{"compound": "SnSSe", "system": "ultrathin sheet", "method": "r²SCAN", "remark": "doubtful", "ionization potential [eV]": 6.54}
{"compound": "WPCl", "system": "neutral P_Cl defect in a sheet, supercell size: 36 atoms", "method": "HSE06", "remark": "doubtful", "ionization potential [eV]": 6.79}
{"compound": "NbRuSb half-Heusler(110) surface", "system": "film thickness 8.7 Å", "method": "revPBE", "ionization potential [eV]": 3.87}
{"compound": "GST-124", "space_group": "R3m, No. 160", "system": "ultrathin sheet, 1L", "method": "rev-vdW-DF2", "remark": "doubtful", "ionization potential [eV]": 4.76}